First-principles data

According to DFT (PBEsol), Ta substituting for Ti (site 1 of 2) in ZrTi3O8 (C222) (1 in 9) has an energy of substitution of 0.82 eV.